Computed values

Formula & Symmetry & Theory & Excess enthalpy over a mechanical mixture of Cmcm BaZn$_2$Si$_2$O$_7$ and Cmcm BaZn$_2$Ge$_2$O$_7$ [meV/atom] \\
\hline
Ba2Zn4Si3GeO14 & Pm & DFT (PBEsol) & 1.357 \\